crystal, case, theory, remark, result
otherwise H-saturated Si(110), "reaction GeH4(g) → GeH3* + H* (dissociative adsorption) at two top atoms that face each other across a trough (bare Si and bare Si), in-plane supercell area 1.25 nm²", r2SCAN+rVV10, this method missed its lab check on barriers; a barrierless path may exist; the saddle may be that of another motion, transition-state energy relative to the adsorbed state 0.02 eV; ΔE_TS with reactants at infinite separation as reference -0.08 eV; activation energy for the back reaction 2.41 eV; effective energy barrier (largest climb from any state to any later state on the path) 0.02 eV
"bare α-quartz SiO2(0001), closed by siloxane bridges", "etch step (*O)SiF3 + HF(g) → *OH + SiF4(g) (HF breaking the last Si-O back bond; once the site has reacted with 3 HF), 1.44 nm² cell", rev-vdW-DF2//r2SCAN+rVV10, r2SCAN+rVV10 missed its lab check on barriers, "intrinsic activation barrier (referenced to the adsorbed reactants) 0.88 eV; saddle-point energy relative to the separated-reactant asymptote 0.66 eV; backward barrier from the surface-bound products 1.14 eV; overall reaction barrier, taken as the greatest climb from any state to a later one on the energy profile including desorption 0.88 eV"
slab of Ge(111) whose top-layer atoms are each capped with one H, "etch step (*Ge)GeH2(OH) + HCl(g) → *GeH + GeH2Cl(OH)(g) (HCl breaking the last Ge-Ge back bond), A_cell = 1.25 nm²", RPBE//r2SCAN+rVV10, r2SCAN+rVV10 missed its lab check on barriers, intrinsic activation barrier (referenced to the adsorbed reactants) 1.76 eV; saddle-point energy relative to the separated-reactant asymptote 1.63 eV; backward barrier from the surface-bound products 1.89 eV